TbIr3B2 (P6/mmm), S at the B position, 1 in every 12 substituted
functional: PET-OMat-S (machine-learned potential)
substitutional energy: 1.4 eV

Ta2Ru5As (Pbam), Ti at the Ta position, 1 in every 8 substituted
functional: r2SCAN+SOC
remark: doubtful: it includes the strain energy of another functional's geometry
substitutional energy: -0.4 eV

Y8Te (P-62m), Bi at the Y position (12-fold site), 1 in every 24 substituted
functional: DFT-LDA
remark: doubtful: it includes the strain energy of another functional's geometry
substitutional energy: -0.9 eV

HfCoSi (Pnma), Al at the Co position, 1 in every 8 substituted
functional: r2SCAN+rVV10
substitutional energy: 0.7 eV

Ba5Ga5Si (P-6m2), Sn substituting for Si, 1 in 4
functional: PET-MAD-S 1.6 (machine-learned potential)
substitutional energy: -1.2 eV

CsCl-type CoSi, Re at the Co position, 1 in every 16 substituted
functional: r2SCAN+rVV10
substitutional energy: 0.6 eV

ZrIrAs (P31m), Si at the As position (next to 3 Ir and 6 Zr), 1 in every 9 substituted
functional: r2SCAN meta-GGA
substitutional energy: -0.8 eV

Sc2Ir3Ga (P-3m1), Sn substituting for Ga, 1 in 6
functional: PET-OMat-S (machine-learned potential)
substitutional energy: 0.5 eV